PBE+D3(BJ) run on Li8SnO6 in R-3 finished: calculated minimum direct band gap = 4.049 eV